Simulation summary

P42/nmc-phase HfO$_{2}$ whose cation sites are 6.25% Li and whose O sites are 4.69% vacant, the vacancies compensating the dopant, cell and ions relaxed to zero stress, single Hf$_{30}$Li$_{2}$O$_{61}$ SQS cell
functional: HSE06 on r²SCAN+rVV10 geometries
remark: the same calculation in r2SCAN+rVV10 missed its lab check; the tetragonal cell is distorted, and is tetragonal only on average
relative energy with respect to the ferroelectric Pca2_1 phase: -33.5 meV per formula unit

the transition state of the gas-phase ligand exchange Co(acac)2 + Si2H6 → CoH(acac) + CH3C(O)CHC(CH3)OSiH2SiH3, quartet path; acac: acetylacetonate
functional: ωB97X-D3(BJ)
imag. freq. (abs. value): 72 1/cm
length of the additional Co-Si bond between the two reactants: 2.80 Å
Co–Si Mayer BO (additional inter-reactant bond): 0.21
Hirshfeld fragment charge (first reactant): 0.17 e
net spin population (α − β) on the first reactant moiety: 2.91

NiSi (Pnma), O migration by the interstitial mechanism, in the fastest direction, along [010], under 1 bar each of H2O and H2, as if the solution stayed dilute and no compound formed
functional: r²SCAN+rVV10 + harmonic transition-state theory on rescaled r²SCAN geometries and vibrations
remark: not checked against measurements
common logarithm of the permeability coefficient in atoms per metre per second at 100 °C: -17.1
common logarithm of the permeability coefficient in atoms per metre per second at 400 °C: -0.5
common logarithm of the permeability coefficient in atoms per metre per second at 800 °C: 7.3

N$_{2}$H$_{4}$* on β-Ga$_{2}$O$_{3}$(010) fluorinated with 2.9 on-top and 8.7 bridging F per nm², molecularly adsorbed at 0.73 per nm²
functional: r²SCAN+rVV10
remark: the surface is metastable, as it has a lower form; a bond of the surface opens
min. d(N–Ga), adsorbate N to surface Ga: 2.00 Å
closest H···F hydrogen-bonding contact, adsorbate N-H as donor: 2.17 Å
largest N-N bond length change, adsorbed minus free molecule: 0.013 Å
maximum adsorption-induced N–H bond length change: 0.009 Å

thermal ALD of TaN on N-terminated ε-TaN(10-11) from TaI5, then NH3, then H2, doses: 10 Pa for 2 s then 100 Pa for 10 s then 100 Pa for 10 s, with 5 s purges
functional: a mean-field microkinetic model on rev-vdW-DF2 (worse than guessing on published processes)
remark: this model missed its lab check; the model lacks some of a nitride's states, so a lack of growth may be false; rests on which adsorbates are assumed to crowd each other; by-products leave only because the model's crowding weakens their binding; a dose's limit may be the assumed depth at some temperatures
bottom of the ALD process temperature window, scan of 50–400 °C: 300 °C
upper bound of the ALD temperature window, 50–400 °C scan: 400 °C

nickel monoaluminide (NiAl) (Pm$\bar{3}$m), Ru_Ni–O_Ni pair (with O off-center), CsCl-type structure, 108-site supercell
functional: RPBE on rescaled r²SCAN geometries
remark: not checked against measurements; may include binding to the vacancy beside O
binding energy of the lowest-energy configuration found (positive = attractive): 0.106 eV

4H-carborundum, Al–O complex (Al$_\text{Si}$–O$_\text{C}$), 4H polytype, charge 0, spin 1/2, on the hexagonal site of C and the quasi-cubic site of Si, about C1 symmetry, nucleus: Si with 4 C at 1.87 to 1.89 Å, 2.9 Å from the atom with the most spin, the highest in isotropic coupling's size of 3 such
functional: DD-PBE0 on HSE06 geometries
remark: the isotropic part lacks core polarization
Fermi-contact hyperfine coupling a for silicon-29: -39.6 MHz
²⁹Si anisotropic hyperfine parameter b (with A∥ = a + 2b): -2.14 MHz

the aqueous cleavage of the W-O bond of WO2(OH)-OWO2OH (a cluster model of WO3) by HF, no further explicit waters, etchant at 1 mol/L, a path on which the metal first binds the new group
functional: LC-ωPBE-D3(BJ)/SMD//B3LYP-D4
remark: this method missed its lab check; the metal has fewer neighbors than in many solids, so may react far more easily than its film; the metal may hold too few waters; ωB97M-V's barriers on metals are below measured ones; forms with a further bridge, which can be much lower, were left out
overall free-energy barrier ΔG‡ (25 °C, largest climb from the reactants or any earlier minimum): 46.5 kJ/mol
log₁₀(k$_{TST}$/s⁻¹) per bond (25 °C, [etchant] = 1 M): 4.6

interstitial In near the interface of amorphous Al2O3 on amorphous InGa3Zn2O8, 5.7 Å into the amorphous InGa3Zn2O8 from interface 2, bonded to 6 O at charge +3, bonded to 1 In + 3 O at charge +1, Fermi level at the VBM of amorphous InGa3Zn2O8, against tetragonal In
functional: HSE06
remark: one site in one model; not converged with the cell's size; a hybrid's energy for a metal is a doubtful reference; not checked against measurements
formation energy for a defect charge of +3: -7.92 eV

La$_{2}$O$_{3}$(0001) (hexagonal phase, clean surface), C atom (in C4F3; bonded to F and C, and to O of the surface; C-F 1.33 Å, C-C 1.46 Å, C-surface O 1.21 Å) of reacted hexafluorobutadiene (split into 3 × F (on La) and C4F3 (on La and O)), at a coverage of 0.83/nm²
functional: HSE06 ΔSCF on r²SCAN+rVV10 geometries
remark: its lab check passed, but had no case like this; other products may be lower; a little less sure, as it converged slowly
BE(C 1s) relative to E$_{vac}$ of the surface prior to adsorption (single-line experimental calibration): 294.83 eV

α-quartz silicon(IV) oxide (P3$_{2}$21), Al–Zr complex (Al$_\text{Si}$–Zr$_\text{Si}$), charge 0, C1 symmetry, atom: the defect's Al, with 4 O as neighbours
functional: r²SCAN
ω$_{E}$ (stiffest axis, all other atoms clamped): 620 1/cm
middle principal Einstein frequency of the atom with the rest of the lattice held fixed: 539 1/cm
lowest vibrational wavenumber from the single-atom partial Hessian (all other atoms frozen): 387 1/cm

Si$_{0.5}$Ge$_{0.5}$(100)-2×1 with one F saturating the dangling bond of each dimer atom, etch step (*Ge)(*Si)GeF2 + HF(g) → (*Ge)GeF3 + *SiH (HF breaking the Ge-Si back bond; once the site has reacted with 1 F2), the Ge whose 2.40 Å bond is severed, initially bonded to F (1.72, 1.78 Å), Si (2.40 Å) and Ge (2.43 Å), simulation cell of 1.22 nm²
functional: rev-vdW-DF2//r²SCAN+rVV10
remark: not checked against measurements; one random arrangement of the alloy
pre-reaction adsorption energy (negative = favorable): -0.46 eV
reaction energy from separated reactants to product: -0.17 eV

AlN in the flat-layer P6_3/mmc-type hexagonal structure (planarity imposed), with Zn on 8.33% and Zr on 8.33% of cation sites, Al$_{40}$Zn$_{4}$Zr$_{4}$N$_{48}$ SQS supercell, one configuration, coherent with wurtzite (0001) at -2% biaxial strain
functional: r²SCAN+rVV10
effective coordination number of nitrogen: 3.2
mean bond length around N: 1.806 Å

α-PbO$_{2}$-structured TiO$_{2}$ with 1 La_Ti and 1 P_Ti substitutions in 16 formula units, minimum-energy configuration among those examined, at zero applied stress
functional: HSE06 on r²SCAN+rVV10 geometries
remark: the same calculation in r2SCAN+rVV10 missed its lab check; the rutile cell is partly reconstructed; the rutile cell can't hold a distortion that may lower it; the α-PbO2-type cell is partly reconstructed; these methods wrongly put other TiO2 phases below rutile; the α-PbO2-type cell's phonons weren't tested
total energy referenced to the rutile polymorph: -40.4 meV per formula unit

InGaZnO$_{4}$ in the amorphous phase, O atom (bonded to 1 In, 1 Ga and 2 Zn; to 1 In, 1 Ga and 1 Zn without the defect; 3.97 Å from the defect) at an O vacancy holding two H (charge 0; as one H on metal and a hydroxyl; the missing O was bonded to 3 In; nearest metals In at 2.0 Å, In at 2.2 Å, In at 2.3 Å, Zn at 3.0 Å and In at 3.2 Å)
functional: HSE06 on r²SCAN geometries
remark: such values missed their lab check; a learned potential made the glass; includes a lasting rearrangement of the glass
oxygen-17 quadrupolar coupling C_Q: 4.07 MHz

dipolar dissociation (DD) channel e⁻ + Mn(CF3)(CO)4 → [CF3]⁻ + [Mn(CO)4]⁺ + e⁻ (gas phase)
functional: PBE0-D3(BJ)//ωB97X-D3(BJ)
remark: not checked against measurements; a ground state's spin is unsure
thermochemical reaction threshold ΔE(0 K): 8.02 eV

initially clean Ag(111) after adsorption of 1.2 F atoms per nm², reaction F(g) → F(surface), 0.86 nm² surface cell
functional: RPBE//r²SCAN+rVV10
remark: r2SCAN+rVV10 missed its lab check
average reaction energy from zero to this coverage: -3.21 eV

sigma-9 (221)[1$\bar{1}$0] symmetric tilt grain boundary in bcc Mo containing Au, one impurity atom per 0.89 nm²
functional: r²SCAN
remark: this method missed its lab check
lowest segregation energy, referenced to a substitutional site in bulk Mo (negative values favour segregation): -1.52 eV

amorphous In-Ga oxide (In:Ga = 1:5), O atom (bonded to 3 Ga; 3.24 Å from the defect) at an O vacancy (charge 0; the missing O was bonded to 1 In and 2 Ga; nearest metals Ga at 1.5 Å, In at 1.8 Å, Ga at 2.3 Å, Ga at 3.2 Å and Ga at 3.4 Å)
functional: HSE06 on r²SCAN geometries
remark: such values missed their lab check; a learned potential made the glass
oxygen-17 quadrupolar coupling C_Q: 4.93 MHz

adsorbed WCl$_{5}$ on clean AlN(10$\bar{1}$0), coverage 1.08 per nm², reacted: split into WCl4 (on Al and N) and Cl (on Al), 1 W-Cl bond opened
functional: ωB97M-V//r²SCAN+rVV10
remark: not checked against measurements; other products may be lower
energy change on reactive adsorption of the gas-phase molecule (negative if exothermic): -6.77 eV

tetragonal P4mm PbZr$_{0.5}$Ti$_{0.5}$O$_{3}$(001) ferroelectric capacitor with Pt(001) electrodes under short-circuit boundary conditions, 16 cation planes thick, ending in (Zr,Ti)O2 below and PbO above, ordered alloy, fcc Pt strained to fit the film, abrupt single-domain model, polarized toward the top interface, planes counted from the interface that the polarization points away from
functional: r²SCAN+rVV10
remark: not checked against measurements
PDOS of cation plane 13 at the Fermi level: 0.00029 per eV per cation
PDOS of cation plane 14 at the Fermi level: 0.0018 per eV per cation
PDOS of cation plane 15 at the Fermi level: 0.010 per eV per cation
PDOS of cation plane 16 at the Fermi level: 0.077 per eV per cation

product complex (PC) for Pt(CH$_{2}$CHCH$_{2}$)$_{2}$ + CH$_{3}$SH → Pt(CH$_{2}$CHCH$_{2}$)(CH$_{3}$S) + CH$_{3}$CHCH$_{2}$ (protolysis, gas phase), singlet state
functional: r²SCAN-D4//ωB97X-D3(BJ)
remark: not checked against measurements
H$_{rel}$ (298 K, separated reactants as zero): -103.9 kJ/mol

rhodium aluminide (RhAl) (Pm$\bar{3}$m), Cu diffusing by the vacancy mechanism, Al-site substitutional–vacancy pair, vacancy also on the Al site
functional: optB86b-vdW on r²SCAN geometries
remark: the same calculation in r2SCAN missed its lab check
E$_{a}$ for diffusion at constant c$_{v}$: 2.37 eV

zinc-blende AlAs (F-43m), Al on As's site, net spin 1 μB at charge -1 and 0 μB at charge -2
functional: HISS
remark: such values missed their lab check
reorganization energy in charge state -1, from the optimized geometry of charge state -2: 0.30 eV
S$_{HR}$ in charge state -1, from the geometry of charge state -2: 12
energy of the effective phonon mode at charge -1, 1D configuration coordinate for the -1/-2 transition: 24 meV
reorganization energy in charge state -2, from the optimized geometry of charge state -1: 0.32 eV
S$_{HR}$ in charge state -2, from the geometry of charge state -1: 11
energy of the effective phonon mode at charge -2, 1D configuration coordinate for the -1/-2 transition: 27 meV

amorphous In-Ga-Zn oxide (In:Ga:Zn = 1:2:1), O atom (neighbours Ga at 1.84 Å (which has 5 O), Ga at 1.87 Å (4 O), Zn at 2.33 Å (6 O)), defect-free, quenched sample 7, 1 eV broadening, energy scale calibrated to ZnO's measured peak
functional: LAK with a full core hole on r²SCAN geometries
remark: not checked against measurements; a learned potential made the glass
σ$_{peak}$ (O K-edge absorption, 1st of 2 peaks): 1.13 Mb
σ$_{peak}$ (O K-edge, 2nd of 2 peaks): 0.94 Mb

zircon (ZrSiO$_{4}$), vacancy–H complex (Va$_\text{Zr}$–H$_\text{i}$), C1 geometry, q = -3
functional: HSE06 at r²SCAN's lattice
H–O bond length at the defect: 0.971 Å
H...O separation between the hydrogen of the defect and the closest acceptor it points towards: 2.156 Å

interphase-boundary diffusion of Ni along coincidence-matched Cu(111)/β-Si$_{3}$N$_{4}$(0001), periodic interface cell with 9:1 surface cells, 0° between the lattices, Si$_{3}$N$_{4}$ strain -0.3% × -0.3%
functional: PBEsol
remark: the same calculation in r2SCAN missed its lab check; an idealized interface
activation enthalpy of diffusion in the [$\bar{1}$01] direction, including any defect formation enthalpy: 2.25 eV
activation enthalpy of diffusion in the [1$\bar{2}$1] direction, including any defect formation enthalpy: 2.25 eV
activation energy in the easiest direction minus the bulk value: -0.13 eV
Q$_{gb}$ − Q$_{v}$ + E$_{seg}$ (minimum over directions, E$_{seg}$ < 0 for segregation): -0.43 eV

product complex (PC) for RhCl(CO)$_{2}$ + HBr → RhBr(CO)$_{2}$ + HCl (protolysis, gas phase), singlet state
functional: PW6B95-D3(BJ)//ωB97X-D3(BJ)
remark: not checked against measurements
H$_{rel}$ (298 K, separated reactants as zero): -92.3 kJ/mol

hydroxylated ($\bar{1}$11) surface of monoclinic ZrO$_{2}$ with 4.5 bridging OH groups per nm², intact adsorbed PhSH, at a coverage of 0.75/nm²
functional: r²SCAN on r²SCAN+rVV10 geometries
remark: at best metastable, as a reacted form is lower
vacuum level with the adsorbate relative to that of the adsorbate-free surface: -0.28 eV

reaction Al(CH3CH(CH2)CH3)* → Al* + CH3CH(CH2)CH3* on Al/Cu-terminated η2-CuAl(001) (axes b < c < a)
functional: rev-vdW-DF2
remark: this method missed its lab check; the barrier may be too low, as DFT didn't follow the whole path
E$_{TS}$ − E$_{IS}$, with the adsorbed reactant as initial state: 0.42 eV

1T-hafnium(IV) sulfide, vanadium dopant on a Hf site, under the most favourable growth conditions for the dopant, Δμ_V = -2.93 eV and Δμ_Hf = -5.1 eV relative to the elemental phases
functional: r²SCAN+rVV10 with HSE06 band edges
remark: a lower state may be missing; not checked against measurements
charge-state -2 formation energy (E$_{F}$ at the VB maximum): 2.88 eV

magnesium atom in place of aluminum at the Σ5 [001](310) symmetric tilt grain boundary in L12 Al$_{3}$Sc, one impurity atom per 1.06 nm²
functional: r²SCAN
remark: not checked against measurements
Δ(2γ_int) per solute atom in the Rice-Wang model, solute at its most stable site on either fracture surface (negative = embrittling): -0.23 eV
W$_{sep}$(segregated) − W$_{sep}$(clean), solute at the lowest-energy site on either fracture surface: -0.03 J/m2
surface segregation energy from a substitutional site in bulk Al$_{3}$Sc, solute at its most stable site on either fracture surface (negative if bound): -0.57 eV